DFT results

* Ti4AuC2Sb (P-6m2, no. 187), (11-20) surface plane, 7.8 Å thick: MVS E_vac − EF 3.9 eV
* CaLaS2 (calcium lanthanum sulfide), thin (110)-oriented layer, ~12 Å slab cut parallel to the {100} planes of the cubic parent structure: r2SCAN meta-GGA E_vac − EF 1.8 eV
* Nb2WCrC2 (P4mm), (110) surface, 4.4 Å film: HISS E_vac − EF 4.2 eV
* La-Au-In-Ga compound LaAuInGa2, thin (100)-oriented layer, t_film ≈ 9 Å, surface ∥ parent {100}_tet, Sn replacing the outermost Ga: MS-B86bl E_vac − EF 3.9 eV
* HfSTe (P3m1, no. 156), nanosheet, 2L: TM E_vac − EF 4.7 eV
* ordered Sc0.6Ga0.4N, thin (001)-oriented layer, t_film ≈ 8 Å, surface ∥ parent {110}_cubic, outermost N → Sb: HSE06 hybrid DFT (remark: doubtful: this k-mesh is coarse for a metal) E_vac − EF 4.7 eV
* CoPtF6 (cobalt platinum fluoride) (R-3, no. 148), (10-10) surface plane, 7.2 Å thick: DFT (PBEsol) E_vac − EF 7.5 eV
* CuAl2-type iron digermanide, (1 0 0) surface plane, 5.8 Å thick: r2SCAN meta-GGA E_vac − EF 4.3 eV
* La-Ir-Ag compound La2IrAg (R-3m, no. 166), (11-20) surface plane, 6.3 Å thick: r2SCAN meta-GGA E_vac − EF 3.0 eV
* CsKPt2O4 (cesium potassium platinum oxide) (Amm2, no. 38), (0 1 0) surface plane, 12.7 Å thick: HSE06 hybrid DFT E_vac − EF 3.9 eV
* Sr-Tl compound SrTl3, thin (111)-oriented layer, approximately 8 Å thick, with Ca on the outermost Sr sites: LDA+SOC E_vac − EF 3.8 eV
* TaMoSe4 (Pmma), sheet, 1 layer: HISS E_vac − EF 5.8 eV
* Mg-Ru compound Mg3Ru (I4/mmm, no. 139), (1 0 0) surface plane, 6.1 Å thick: HISS (remark: doubtful: the cell's symmetry or starting geometry may have kept it from a lower structure) E_vac − EF 3.6 eV
* Y-Rh-In compound Y3Rh2In (P4/mmm, no. 123), (1 1 0) surface plane, 4.8 Å thick: DFT (PBEsol) E_vac − EF 3.4 eV
* Ca-Ga-Al compound Ca4Ga2Al (R-3m, no. 166), (10-11) surface plane, 4.4 Å thick: PBEsol+D3(BJ) E_vac − EF 2.3 eV
* Au5Ag2Cu (I4/mmm), (100) surface, 8.0 Å film: r2SCAN meta-GGA E_vac − EF 4.7 eV